DFT results

[r²SCAN] Ga5Ni2La (Immm): Fermi-level density of states = 0.32 per eV per atom
[r²SCAN] RaPuP2O8 (C2/c): shortest P–O distance = 1.54 Å, shortest Pu–O distance = 2.32 Å, shortest Ra–O distance = 2.88 Å
[r²SCAN] NbVMo6 (P4/mmm): heat of formation = -0.1 eV atom⁻¹
[r²SCAN] Sn2PtSc6 (P-62m): shortest Sc–Pt distance = 2.71 Å, shortest Sc–Sn distance = 3.03 Å